First-principles data

Compound	Theory	Remark	ΔE relative to R3 [meV per atom]
2H-Si0.5Ge0.5	DFT (r2SCAN)	doubtful: it includes the strain energy of another functional's geometry	5.30